gaseous WOCl2, name: dichlorooxotungsten / B2GP-PLYP-D3(BJ)//ωB97X-D3(BJ) (remark: not checked against measurements) / vertical photodetachment energy of the anion: 2.04 eV
magnesium-doped HfO₂ in the polar Pca2_1 phase, Mg on 3.12% of cation sites with compensating V_O on 1.56% of O sites, (001) film, +1% biaxial strain, one Hf₃₁MgO₆₃ SQS / r²SCAN+rVV10 / calculated density: 10.149 g/cc / effective frequency of the polar phonons: 298 1/cm
a-Si₃N₄ surface model with 4.3 NH₂ sites and 4.3 NH sites per nm², etch step (*N)3Si(NH2) + HF(g) + NH3(g) → (*N)3SiF + NH3(g) + NH3(g) (HF replacing NH2, with NH3 as the proton's relay), surface Si with pre-reaction bonds to N of 1.72, 1.75, 1.77 and 1.77 Å, of which the 1.72 Å one breaks, lateral cell area 1.16 nm² / rev-vdW-DF2//r²SCAN+rVV10 (remark: r2SCAN+rVV10 missed its lab check on barriers; its edge-sharing tetrahedra may be unusually reactive; one patch of a glass that a learned potential made; one site of one small amorphous model; the surface is metastable, as it has a lower form) / relative TS energy (separated reactants = 0): -0.28 eV / ΔE‡_rev (adsorbed products → TS): 1.32 eV
nitrogen incorporated in place of oxygen in an amorphous oxide of In, Ga and Zn in the atomic ratio 3:1:2, charge -1, as a nitride ion, with N bonded to In at 2.06 Å, In at 2.13 Å, In at 2.15 Å, In at 2.24 Å / r2SCAN (remark: a learned potential made the glass) / ω_max of the defect (harmonic, host fixed): 672 1/cm / QTAIM charge of that N atom: -1.49 e
Hf₂Be₁₇ (#166), relaxed using the r2SCAN functional / PBEsol + Boltzmann transport with a constant relaxation time (remark: the same calculation in r2SCAN missed its lab check on Hall coefficients for a constant mean free path) / weak-field ordinary Hall coefficient at 295 K with the magnetic field along the a axis: 2.83 ×10⁻¹⁰ m³/C / ordinary part of the weak-field Hall coefficient at 295 K for H//c (RH < 0 if electron-like): 1.84 ×10⁻¹⁰ m³/C / directional mean of the ordinary Hall coefficient for ωcτ ≪ 1 at 295 K (RH < 0 for electrons): 2.50 ×10⁻¹⁰ m³/C
non-crystalline In–Ga–Zn oxide with [In]:[Ga]:[Zn] = 4:2:3, O atom (bonded to 2 In and 2 Ga; 2.85 Å from the defect) at an O vacancy holding one H (charge -1; as H on metal; the missing O was bonded to 3 In and 1 Zn; nearest metals In at 2.2 Å, In at 2.2 Å, Zn at 2.3 Å, In at 2.3 Å and Ga at 3.2 Å) / HSE06 on r²SCAN geometries (remark: such values missed their lab check; a learned potential made the glass; it may ionize in a larger cell; metals trap two of the electrons, and in HSE06 such forms are almost never as stable as charge +1) / ¹⁷O C_Q: 3.16 MHz
amorphous HfO₂ with 6.7×10¹⁴ OH/cm², reaction Hf(NMe2)4 → HfC8H24N4(H)* (in which the surface's O-H bond parts, with what it took from the surface in brackets; Hf(NMe2)4 = tetrakis(dimethylamido)hafnium) at a full inhibitor layer of benzenethiol (bound by PhSH + OH* → C6H5S* + H2O; 4.2 per nm²), 1.19 nm² supercell, gas pressure 10 Pa / transition-state theory on r²SCAN+rVV10 (remark: not checked against measurements; a product has no bond to the surface, and might desorb; an unconfirmed saddle; one patch of a glass that a learned potential made; other bonds change too; the product can fall back, so it assumes a further step that takes 1 s; with estimated vibrations) / log10 of the net rate per site in s⁻¹ at 150 °C, ignoring competing reactions: -25.2 / log10 of the net rate per site in s⁻¹ at 250 °C, ignoring competing reactions: -21.5 / log10 of the net rate per site in s⁻¹ at 350 °C, ignoring competing reactions: -20.8
non-crystalline In–Ga–Zn oxide with [In]:[Ga]:[Zn] = 2:1:2, O atom (bonded to 2 In and 1 Zn; 3.93 Å from the defect) at interstitial H (charge -1; as a hydroxyl; nearest metals Zn at 2.4 Å, In at 2.5 Å, Zn at 2.7 Å, Zn at 2.7 Å and In at 2.9 Å) / LAK on r²SCAN geometries (remark: such values missed their lab check; a learned potential made the glass; metals trap two of the electrons, and in HSE06 such forms are almost never as stable as charge +1; includes a lasting rearrangement of the glass) / ¹⁷O C_Q: 5.86 MHz
YMgTl (#189), relaxed using the r2SCAN functional / r2SCAN / ballistic-limit conductance per cross-sectional area, current crossing the (0001) plane: 0.0885 ×10¹⁵ S/m² / ballistic-limit conductance per cross-sectional area, current crossing the (101̄0) plane: 0.0444 ×10¹⁵ S/m² / ballistic-limit conductance per cross-sectional area, current crossing the (112̄0) plane: 0.0438 ×10¹⁵ S/m² / ballistic-limit conductance per cross-sectional area, current crossing the (101̄1) plane: 0.0788 ×10¹⁵ S/m²
the Σ67 (337)[1-10] symmetric tilt grain boundary in fcc Au / PBEsol + Landauer transport (remark: the same calculation in r2SCAN missed its lab check; a lower structure may exist; may depend on the cell's size; the boundary changed form in its last relaxation) / AR: 0.114 fΩ m² / mean electron reflection probability: 9.01 % / specific Landauer conductance (per unit area): 0.7924 ×10¹⁵ S/m²
reaction Ru(dmbd)(CO)3* → Ru(dmbd)(CO)2* + CO* on Ru(10-15), dmbd: 2,3-dimethylbutadiene / harmonic transition-state theory on rev-vdW-DF2 (remark: this method missed its lab check on barriers; a bond is so stretched that an adsorbate may be little more than its pieces; it probably has a faster way to split) / log10 of the backward rate constant in site⁻¹ s⁻¹ at 300 °C and unit coverages: -7.6
the gas-phase ion-pair formation e⁻ + ZrCl3(O2CH) → ZrCl3⁺ + O2CH⁻ + e⁻ / ωB97M-V//ωB97X-D3(BJ) (remark: not checked against measurements) / thermodynamic energy threshold E_thr at 0 K: 9.68 eV
normal Si–Si bond close to the interface between a nitrided SiO₂ film and a (001)-oriented Si substrate, 1.1 Å into the Si from interface 2, at a site bonded to 1 O + 3 Si, Fermi level at the VBM of Si / HISS (remark: one site in one model; not checked against measurements) / formation energy relative to the as-built neutral site at charge 0: 0.00 eV
splitting of an adsorbed NHNH molecule into 2 NH adspecies on Ir(111) / RPBE//rev-vdW-DF2 (remark: not checked against measurements) / reaction energy at infinite separation of the adsorbed species: -1.36 eV
on Mo(111), the step Mo(cyclo-CCHCHCHCH)(CO)₂(NO)(a) → Mo(CO)₂(NO)(a) + cyclo-CCHCHCHCH(a) / RPBE//rev-vdW-DF2 (remark: this method puts whole depositions too far uphill) / reaction energy at infinite separation of the adsorbed species: -0.56 eV
In-Zn-O in the amorphous phase (In:Zn at. ratio 1:2), In atom (bonded to 6 O; 3.82 Å from the defect) at interstitial H (charge -1; as a hydroxyl; nearest metals Zn at 2.4 Å, Zn at 2.5 Å, In at 2.6 Å, In at 2.6 Å and In at 2.8 Å) / LAK on r²SCAN geometries (remark: such values missed their lab check, which had only other elements; a learned potential made the glass; it may ionize in a larger cell; metals trap two of the electrons, and in HSE06 such forms are almost never as stable as charge +1; includes a lasting rearrangement of the glass) / ¹¹⁵In NMR quadrupolar coupling parameter C_Q: 296 MHz
polar orthorhombic (Pca21) Hf0.5Zr0.5O2 with Mo on 12.5% of the cation sites and compensating vacancies on 6.25% of the cation sites, stress-free, one quasi-random Zr14Hf12Mo4O64 cell / r²SCAN+rVV10 (remark: not checked against measurements) / cell parameter a: 5.403 angstrom / cell parameter b: 4.989 angstrom / cell length c: 5.089 angstrom
CHCHCHCCHO(ads) → CHCHCHCCO(ads) + H(ads) on the Cu(111) surface / harmonic transition-state theory on rev-vdW-DF2 (remark: this method missed its lab check on barriers) / log10 of the forward rate coefficient in s⁻¹ at 200 °C: 5.3 / log10 of the forward rate coefficient in s⁻¹ at 300 °C: 6.8 / log10 of the forward rate coefficient in s⁻¹ at 400 °C: 7.9 / log10 of the backward rate constant in site⁻¹ s⁻¹ at 300 °C and unit coverages: 9.0
bare (110) face of tungsten, reaction [C2H3O2]* + Mo(MeCp)(CO)2(NO) → [C2H3O2]Mo(MeCp)(CO)(NO)* + CO (Mo(MeCp)(CO)2(NO) = dicarbonyl(methylcyclopentadienyl)(nitrosyl)molybdenum) at a full inhibitor layer of acetic acid (bound by AcOH → C2H3O2* + ½ H2; 7.4 per nm²), less one molecule per cell,, simulation cell cross-section 1.48 nm² / r²SCAN+rVV10 (remark: an unconfirmed saddle) / transition-state Bader charge of the reacting O atom: -1.26 e / transition-state Bader charge of the reacting Mo atom: 1.59 e / transition-state Bader charge of the reacting C atom: 0.97 e
amorphous HfAl2O5, reaction Al-O + NH3 → Al-NH2 + H-O of one molecule with one Al-O bond, at one 1.8 Å bond picked for a low transition state, with the attacked Al bonded to 4 O, and the leaving O to 3 Al at angles of 120° and 131° to the bond / r²SCAN+rVV10 (remark: a learned potential made the glass; other bonds change too; includes a lasting rearrangement of the glass) / zero-point correction ΔE_ZPE for the intact molecule adjacent to the bond before reaction (vs. isolated molecule and pristine glass): 0.17 eV / zero-point energy correction to the transition-state energy relative to the free gas and the empty glass: 0.01 eV / ZPE correction to the reaction energy (from the gas-phase molecule and pristine glass): 0.14 eV
IGZO (#10), v_O-v_O associate, no cation disorder, O site with first shell of 3 In + 1 Zn at mean distance 2.12 Å and O site with first shell of 3 In + 1 Zn at mean distance 2.12 Å, net spin moment 1 μB in charge state +1 and 0 μB in charge state 0, charge state 0 being a metastable configuration / HISS (remark: one charge is never the lowest (negative U); this method missed its lab check) / transition level ε(+/0) measured from the VBM: 3.74 eV / transition level ε(+/0) measured down from the CBM: 0.31 eV
alpha-quartz silicon dioxide (#154), C_Si, charge +1, spin 1/2, about C1 symmetry, nucleus: C with 3 O at 1.27 to 1.28 Å, part of the defect, 2.48 Å from the atom with the most spin / DD-PBE0 on HSE06 geometries / ¹³C isotropic hyperfine parameter a_iso: 0.14 MHz / dipolar ¹³C hyperfine coupling constant T (A∥ = a_iso + 2T): 1.09 MHz / Voronoi spin population of the atom: -0.001 electrons
aqueous conversion of [Co(C6H5O7)(OH)(H2O)2]²⁻ (distorted octahedral, quartet, ligand bound by 1 alcohol OH and 2 carboxyl O, protonated at coordinated alcohol O) to [Co(C6H5O7)(OH)]²⁻ (tetrahedral, quartet, ligand bound by 1 alcohol OH and 2 carboxyl O, protonated at coordinated alcohol O), balanced by liquid water; ligand, in any protonation state: citrate / LC-ωPBE-D3(BJ)/SMD//B3LYP-D4 with no outer waters (remark: not checked against measurements) / standard Gibbs energy difference (products − reactants) at 25 °C: -5.4 kJ/mol
Si₀.₅Ge₀.₅(100)-(2×1):H (one H per dimer atom), etch step (*Si)Si(OH)3 + H2O(g) + H2O(g) → *SiH + H2O(g) + Si(OH)4(g) (H2O breaking the last Si-Si back bond, with a second H2O as the proton's relay; once the site has reacted with 2 H2O), initial-state bond distances at the Si site: 1.63, 1.64 and 1.65 Å to O, 2.36 Å to another Si, with the 2.36 Å bond breaking, surface cell of 1.22 nm² / HSE06-D3(BJ)//r²SCAN+rVV10 with a CCSD(T) cluster correction (remark: r2SCAN+rVV10 missed its lab check on barriers; may include the relief of strain in an etched pit; one random arrangement of the alloy) / ΔE‡_rev (adsorbed products → TS): 2.17 eV
gas-phase dissociative electron attachment e⁻ + ScCl3(OMe2) → ScCl3⁻ + Me2O / r²SCAN-D4//ωB97X-D3(BJ) (remark: not checked against measurements) / thermodynamic energy threshold E_thr at 0 K: -0.37 eV
F⁻ formation from gaseous SbO₂F by electron-induced ion-pair dissociation, leaving SbO₂⁺ / ωB97M-V//ωB97X-D3(BJ) (remark: not checked against measurements; unsure, as CCSD(T) disagrees; a ground state's spin is unsure) / thermodynamic energy threshold E_thr at 0 K: 10.26 eV
aluminum nitride, Re_Al, most stable geometry for each charge state / HSE06 (remark: not checked against measurements) / formation energy change ΔE_form at the VBM for defect charge +2 and a -1.5% hydrostatic change in cell volume: 99 meV / formation energy change ΔE_form at the VBM for defect charge +2 and a +1.5% hydrostatic change in cell volume: -97 meV / strain-induced shift in formation energy under -2% in-plane biaxial strain on (001), q = +2, EF = E_VBM: -29 meV / strain-induced shift in formation energy under +2% in-plane biaxial strain on (001), q = +2, EF = E_VBM: 27 meV / ΔE_form (-1% strain, uniaxial stress ∥ [100], q = +2, EF at VBM, most stable orientation): -14 meV / ΔE_form (+1% strain, uniaxial stress ∥ [100], q = +2, EF at VBM, most stable orientation): 8 meV
Ga-Zn-O in the amorphous phase (Ga:Zn at. ratio 2:1), Zn atom (bonded to 5 O at 1.91 to 2.49 Å), melt-quench model no. 2, without defects / LAK on r²SCAN geometries (remark: such values missed their lab check; a learned potential made the glass) / C_Q(⁶⁷Zn): -28.5 MHz
transition state for the gas-phase ligand-exchange reaction TaBr₅ + SiH₂Cl₂ → TaBr₄Cl + SiH₂BrCl, on the singlet potential energy surface / ωB97X-D3(BJ) / imaginary-mode wavenumber (magnitude): 142 1/cm / sum of Hirshfeld atomic charges Σq over the fragment from reactant 1: 0.02 e
single Hf-for-Si substitution in the terminating Si plane of TaSi₂(101̄2) / BEEF-vdW on rescaled rev-vdW-DF2 geometries (remark: the same calculation in rev-vdW-DF2 missed its lab check on pure metals) / ΔE_sub (Hf from Hf(s), Si to Si(s)): 1.19 eV / segregation energy ΔE_seg referenced to a like site 4.2 Å beneath the surface (negative values favour this site): -0.44 eV
amorphous In-Ga-Zn oxide (In:Ga:Zn = 1:1:2), Ga atom (bonded to 4 O at 1.82 to 1.90 Å), defect-free, quenched sample 2 / r2SCAN (remark: such values missed their lab check; a learned potential made the glass) / gallium-71 quadrupolar coupling C_Q: 22.9 MHz / EFG tensor asymmetry: 0.34
gas-phase dissociative electron attachment e⁻ + Ir(iPr-amd)(CO)2 → Ir(iPr-amd)(CO)⁻ + CO, iPr-amd: N,N'-diisopropylacetamidinato / B2GP-PLYP-D3(BJ)//ωB97X-D3(BJ) (remark: not checked against measurements) / thermodynamic energy threshold E_thr at 0 K: 1.72 eV